Calculated properties

DFT-r2SCAN predicts that a neutral Cu vacancy defect in B2 YCu (supercell of 32 atoms) has an average displacement of first-nearest-neighbor atoms away from the defect site of -0.006 Å and a max. displacement of host atoms of 0.021 Å.